With PBEsol ΔSCF on r2SCAN+rVV10 geometries, we obtain for a Co atom (in C11H10Co2O5; bonded to 4 C, and to 4 Co of the surface) of the adsorbed product of the step CCTBA → CO* + C11H10Co2O5* (CCTBA dissociates at its Co-C bond) on bare Co(0001) surface (1.19 nm⁻² coverage) (remark: not checked against measurements; the product may have lower forms; about the mean of a spin-split line; less sure for a transition metal in a compound) a core-level Co 2p3/2 binding-energy shift (relative to Co bonded to 5 C and Co in gaseous CCTBA, after adding the adsorbate-free surface's work function) of -2.76 eV.